First-principles data

Formula	Symmetry	Functional	Debye temperature ΘD from the average sound velocity [K]
CsPH	P1	HSE06	115.9
SrLa2SnO6	R-3	WC	370.6